DFT results

Calculations on the exchange reaction TaF5(g) + SiCl(CH3)3(g) → TaClF4(g) + SiF(CH3)3(g) with ωB97X-D3(BJ) yield a length of the newly formed Ta–Cl bond in the first product of 2.27 Å, a MBO(Ta–Cl) for the new bond in the first product of 1.19, a q_Hirshfeld(Ta) in product 1 of 0.93 e, a r_Si–F (new bond in product 2) of 1.62 Å, a Mayer bond order (MBO) of the newly formed Si–F bond in the second product of 1.07 and a q_Hirshfeld(Si) in product 2 of 0.45 e. Calculations on gas-phase Pd(OH)(hfac) → Pd(OH) + hfac (hfac: hexafluoroacetylacetonato) with PBE0-D3(BJ)//ωB97X-D3(BJ) (remark: not checked against measurements) yield a bond dissociation energy at 0 K of 3.02 eV. Calculations on Cd-doped GaP (F-43m, 3.9×10²⁰ cm⁻³, 1.56% of Ga sites substituted) (periodic array of neutral dopants, at the undoped r2SCAN lattice, no spin-orbit coupling) with LAK on r2SCAN geometries (remark: the same calculation in HSE06 missed its lab check) yield a calculated host band gap change from the same number of free holes alone (jellium countercharge, no dopant atoms) of 0.011 eV, an optical effective mass of the undoped host with the same number of holes in a jellium background of 0.474 m₀ and an unscreened Drude plasma frequency of the pure host with equivalent jellium-compensated hole doping of 1.06 eV. Calculations on layered hexagonal (held flat) AlN with Ca on 8.33% of the cation sites and Hf on 8.33% of the cation sites (clamped to the wurtzite phase's (0001) plane at -1% biaxial strain, one quasi-random Al40Ca4Hf4N48 cell) with LDA (remark: not checked against measurements) yield a cell parameter a of 3.153 Å and a lattice constant c of 4.528 Å. Calculations on an O atom (bonded to 3 In and 1 Zn; 3.10 Å from the defect) at an O vacancy with one H 3.7 Å away (charge -1; as H on metal; the missing O was bonded to 1 In, 1 Ga and 2 Zn; the metals nearest to the vacant site are Zn at 1.6 Å, In at 2.0 Å, In at 2.2 Å, Zn at 2.3 Å and Ga at 3.0 Å) in amorphous 4:2:3 indium-gallium-zinc oxide with LAK on r2SCAN geometries (remark: such values missed their lab check; a learned potential made the glass; it may ionize in a larger cell; metals trap two of the electrons, and in HSE06 such forms are almost never as stable as charge +1) yield a ¹⁷O quadrupole coupling constant (C_Q) of 2.59 MHz. With PBEsol on HSE06 geometries, we obtain for interstitial C (charge -1; spin moment 1 μB; 0.9 Å into the 4H-SiC from the interface; nearest its centre are C at 0.0 Å, C at 1.5 Å and C at 1.6 Å) in a stack of 4H-SiC(1-100) with an overlayer of SiO2 (remark: atoms' shifts narrowly missed their lab check; one small model of the interface; includes a wider rearrangement of the stack; atoms move off their sites) a defect-induced C 1s BE shift in the initial-state approximation (one atom, 1.5 Å from the defect center) of -1.70 eV, a defect-induced C 1s core-level binding energy shift (initial-state approximation, single atom at 1.6 Å from the defect centre, lower-valued of 2 groups there) of 0.19 eV, a defect-induced C 1s core-level binding energy shift (initial-state approximation, single atom at 1.6 Å from the defect centre, higher-valued of 2 groups there) of 0.32 eV, a defect-induced Si 2p BE shift in the initial-state approximation (one atom, 2.4 Å from the defect center) of -0.53 eV, a defect-induced Si 2p BE shift in the initial-state approximation (one atom, 2.5 Å from the defect center) of -0.51 eV and a defect-induced O 1s BE shift in the initial-state approximation (one atom, 2.6 Å from the defect center) of -1.13 eV. With ωB97M-V/C-PCM//B3LYP-D4, we obtain for the aqueous cleavage of the Al-O bond of AlCl2(H2O)-OAl(OH)2(H2O) (a cluster model of Al2O3) by H2O2 (keeping its O-O bond) (3 further explicit waters, etchant at 1 mol/L, a path on which the metal first binds the new group) (remark: this method missed its lab check; includes the metal's uptake of water; the metal may hold too few waters; forms with a further bridge, which can be much lower, were left out) a reactant-complex free energy at 25 °C, referenced to the free reactants of -47.6 kJ mol⁻¹, a relative Gibbs energy of TS1 (Al-O bond forming and H transfer, 25 °C, separated reactants taken as zero) of -4.8 kJ mol⁻¹, a Gibbs free energy of the intermediate (bond intact, new non-water ligand on the metal) relative to the separated reactants at 25 °C of -39.5 kJ mol⁻¹, a Gibbs free energy change ΔG on going from the separated reactants to the second TS (Al–O scission) at 25 °C of 8.1 kJ mol⁻¹ and a free energy of the product complex with respect to the isolated reactants at 25 °C of -16.8 kJ mol⁻¹. Calculations on a surface N atom (bonded to H and 3 Ti, and to Hf of the adsorbate; donating an H bond to F; level with the adsorbate-free surface's top heavy atom; one of 3 alike) beside intact adsorbed HfF4 on TiN(111), with a full layer of NH in the places of the next N (coverage 1.08 per nm²) with PBEsol ΔSCF on r2SCAN+rVV10 geometries (remark: its lab check passed, but had no case like this; an idealized termination) yield a BE(N 1s) relative to the Fermi edge with single-line experimental calibration of 396.87 eV and a nitrogen 1s core-electron binding energy shift (ΔCEBE) from the same level in the substrate of -0.56 eV. Calculations on the band of the C-H stretch of CH3 bonded to N (the lower in wavenumber of 2 such; 2 modes per cell) at the reacting site before the step NMe2* + H* → HNMe2 (earlier: HNMe2 dissociates at a bond to H) on adsorbate-free Rh(111) (1.0 nm² cell) with PBEsol yield an average bond length for the stretching mode of 1.124 Å. With transition-state theory on HSE06-D3(BJ)//r2SCAN+rVV10, we obtain for the reaction N2H4 → NHNH2* + H* (dissociative adsorption) on bare monoclinic HfO2(-111) (1.31 nm² cell) (remark: r2SCAN+rVV10 missed its lab check on barriers; a higher saddle may lie on the way) a base-10 log of the elementary-step rate constant, in s⁻¹, from the adsorbed initial state at 100 °C of 4.2, a base-10 log of the elementary-step rate constant, in s⁻¹, from the adsorbed initial state at 200 °C of 6.0, a base-10 log of the elementary-step rate constant, in s⁻¹, from the adsorbed initial state at 300 °C of 7.2 and a base-10 log of the elementary-step rate constant, in s⁻¹, from the adsorbed initial state at 400 °C of 8.1. Calculations on the point defect Ni_i in yttrium aluminum garnet (Y3Al5O12) with DD-RSH-CAM yield a Ni–O nearest-neighbour bond length for charge +4 of 1.88 Å, a Ni–O nearest-neighbour bond length for charge +3 of 1.88 Å, a Ni–O nearest-neighbour bond length for charge +2 of 1.87 Å, a Ni–O nearest-neighbour bond length for charge +1 of 1.88 Å and a Ni–O nearest-neighbour bond length for charge 0 of 1.77 Å. With RPBE//rev-vdW-DF2, we obtain for the cyclic fragment cyclo[CH2CH2CHCHCHCHCHCH] adsorbed at the Al/Cu-terminated (001) facet of η2-CuAl, with b < c < a (remark: the same calculation in rev-vdW-DF2 missed its lab check) an E_ads (negative if bound) of -1.42 eV and a formation energy referenced to gas-phase CH4 and H2 of 9.68 eV. Calculations on the C-H complex (off-center substitutional C at the Ni site, interstitial H) in NiSi (Pnma, #62) (MnP type structure, 96-site supercell, 2.57 Å apart, sharing 1 host neighbour, C beside 4 Si and 1 Ni, H beside 2 Ni and 2 Si) with r²SCAN (remark: not checked against measurements; may include binding to the vacancy beside C; the interaction reaches far, so further shells and periodic images may matter) yield an E_bind (> 0 attractive, < 0 repulsive) of 0.083 eV. Calculations on the gas-phase dissociative electron attachment e⁻ + SbH(NEtMe)2 → SbH(NEtMe)⁻ + NEtMe with r2SCAN-D4//ωB97X-D3(BJ) (remark: not checked against measurements) yield an E_th (thermochemical, 0 K) of 0.79 eV. With r2SCAN+rVV10, we obtain for the F-modified AlN(0001) surface (3 F per 4 top Al) after exchanging 3.0 N per nm² for 3 F each (1.00 nm² cell) (remark: a rebuilt layer, which a real surface needn't reach; the polar slab has an unscreened field) an avg. Bader partial charge prior to modification, surface Al binding 1 added F of 2.52 e, a mean atoms-in-molecules (AIM) Bader charge after the modification for surface Al having 1 added F in its coordination shell of 2.54 e, an average length of intact back bonds to F and N before modification, for surface Al that bonds to 1 added F of 1.922 Å and an average length of intact back bonds to F and N after modification, for surface Al bonded to 1 added F of 1.912 Å. Calculations on a C atom (bonded to H and 2 C, and to 2 Ta of the surface; C-C 1.45 to 1.50 Å, C-surface Ta 2.35 to 2.42 Å) of intact adsorbed pyridine on adsorbate-free Ta(110) (coverage 0.81 per nm²) with r2SCAN ΔSCF on r2SCAN+rVV10 geometries (remark: not checked against measurements) yield a core-level C 1s binding-energy shift (relative to C bonded to H and 2 C in gaseous pyridine, 1.39 and 1.39 Å from its heavy neighbours, after adding the adsorbate-free surface's work function) of -1.60 eV, an initial-state part of the C 1s shift (relative to C bonded to H and 2 C in gaseous pyridine, 1.39 and 1.39 Å from its heavy neighbours, after adding the adsorbate-free surface's work function) of 1.53 eV and a final-state (screening) part of the C 1s shift (relative to C bonded to H and 2 C in gaseous pyridine, 1.39 and 1.39 Å from its heavy neighbours, after adding the adsorbate-free surface's work function) of -3.13 eV. With HSE06, we obtain for the C_P-P_In complex in ZB InP (charge 0, spin 1/2, about Cs symmetry, nucleus: In with 1 C at 2.32 Å and 3 P at 2.58 to 2.61 Å, 5.98 Å from the atom with the most spin) a ∫(ρ↑ − ρ↓) dV over the atom's Voronoi cell of 0.025 electrons, a l = 0 projected spin population in the atom's PAW sphere of 0.012 electrons, a PAW-sphere p spin population of the atom of 0.012 electrons and a d contribution to the site's PAW-sphere spin magnetisation of 0.002 electrons. Calculations on Ge DB with Ge_2O backbonding near the Al2O3/Ge(001) interface (0.3 Å into the Ge from interface 2, the lower (001) face of Ge against Al2O3, total charge 0, reaction: Ge-H + HF → Ge-F + H2) with RPBE + transition-state theory with a kT/h prefactor (remark: one path at one site in one model; the reactants have a lower arrangement; not checked against measurements) yield a log10 of the ZPE-corrected forward rate constant in s⁻¹ at 125 °C of -0.7 and a log10 of the ZPE-corrected forward rate constant in s⁻¹ at 400 °C of 5.1. Calculations on the exchange reaction Ti(CH3)Cl3(g) + AlCl3(g) → TiCl4(g) + Al(CH3)Cl2(g) with ωB97X-D3(BJ) yield a ΔS of reaction at 1 bar and 298 K of 1.4 J/(mol K) and a zero-point energy difference (products minus reactants) of 1.7 kJ mol⁻¹. With r2SCAN+rVV10 on rev-vdW-DF2 geometries, we obtain for an ordered monolayer of the thiol C6H6S (R-SH → RS* + ½ H2, R = phenyl) on bare CoSi2(111), ending in a Si-Co-Si trilayer (3.28 molecules per nm², 2 per cell) (remark: this kind of calculation missed its lab check; such changes were mostly too negative) a change in work function after coating (Δφ) of -1.60 eV. With DD-r2SCAN, we obtain for P on Si's site next to interstitial H in α-quartz SiO2 (P3221) (net spin 0 μB at charge +2 and 1 μB at charge +1) (remark: it has rearranged away from the named sites; one charge is never the lowest (negative U); the pair isn't bound at some charges) a (+2/+1) CTL above the VBM of 5.43 eV and a (+2/+1) CTL below the CBM of 5.15 eV. Calculations on S on O's site near the interface of amorphous SiO2 on monolayer MoS2 (4.1 Å into the amorphous SiO2 from interface 2, at a site bonded to 2 Si, Fermi level at the VBM of monolayer MoS2, against orthorhombic S8 and O2 molecules) with HSE06+D3(BJ) (remark: one site in one model; not checked against measurements) yield an E_f (q = 0) of 3.21 eV. With RPBE, we obtain for a chromium adatom on gold (111) (remark: the same calculation in r2SCAN+rVV10 missed its lab check on metal adatoms) an adsorption energy referenced to the isolated gas-phase atom (negative if bound) of -1.986 eV. With transition-state theory with Eckart tunneling on PW6B95-D3(BJ)//ωB97X-D3(BJ), we obtain for the gas-phase insertion reaction of SiF2 with Si(CH3)4 giving CH3Si(CH3)2SiF2CH3 (remark: the same calculation in ωB97M-V missed its lab check on rates; may be far slower at low pressure) a log₁₀[k_∞(100 °C)/(cm³ molec⁻¹ s⁻¹)] of -32.4, a log₁₀[k_∞(200 °C)/(cm³ molec⁻¹ s⁻¹)] of -28.7, a log₁₀[k_∞(300 °C)/(cm³ molec⁻¹ s⁻¹)] of -26.2 and a log₁₀[k_∞(400 °C)/(cm³ molec⁻¹ s⁻¹)] of -24.4.